Calculated properties

Compound & Symmetry & Functional & Remark & Highest Γ-point phonon frequency [cm^-1] \\
\hline
Sc2GaAlN4 & Cm & DFT (PBEsol) & without LO-TO splitting & 685 \\
In$_{3}$GaO & Pm$\bar{3}$m & MACE-MPA-0 (machine-learned potential) & without LO-TO splitting & 190 \\
Mg$_{8}$SnSi$_{3}$O$_{16}$ & Pm & rigid-ion Morse (force field) & without LO-TO splitting & 896 \\
NiAl2 & Fm-3m & PET-OMat-S (machine-learned potential) & without LO-TO splitting & 298 \\
Zr$_{2}$Co$_{2}$Li & Immm & PET-OMat-S (machine-learned potential) & without LO-TO splitting & 500 \\
CoCu$_{4}$Al$_{7}$ & Cmm2 & EAM (force field) & without LO-TO splitting & 317 \\
Ti5Au & P4/mmm & PET-OMat-S (machine-learned potential) & without LO-TO splitting & 268 \\
TiTa$_{4}$Mo & F$\bar{4}$3m & PET-OMat-S (machine-learned potential) & without LO-TO splitting & 281 \\
YTiZr$_{6}$Cu$_{4}$ & I4mm & MACE-MPA-0 (machine-learned potential) & without LO-TO splitting & 183 \\
Cs$_{3}$RuO$_{4}$ & I4/mmm & PET-OMat-S (machine-learned potential) & without LO-TO splitting & 733 \\
CrIn$_{12}$ & Im$\bar{3}$ & DFT (r2SCAN) & not the ground state; without LO-TO splitting & 122 \\
BeGa$_{2}$SiN$_{4}$ & I$\bar{4}$2m & DFT (PBEsol) & without LO-TO splitting & 782 \\